First-principles data

With DFT-PBEsol, we obtain for Al₁₀MoNb (#149) (remark: doubtful) an electronic density of states near the Fermi level (within about 0.4 eV) of 0.326 states/eV per atom.

With r2SCAN+rVV10, we obtain for HfMoN₃Zr (#156) an electronic density of states near the Fermi level (within about 0.4 eV) of 0.403 states/eV per atom.

Calculations on FeCuIr4Se8 (F-43m) (+1% uniaxial strain along [001]) with DFT (LDA) (remark: not the ground state) yield an electronic density of states near the Fermi level (within about 0.4 eV) of 0.533 states/eV per atom, a spin polarization P close to the Fermi level of -17.54 % and a maximum atom-resolved spin moment of 2.910 μ_B.

With DFT-PBE, we obtain for Ta2NbWS8 (P2/m) an electronic density of states near the Fermi level (within about 0.4 eV) of 0.558 states/eV per atom.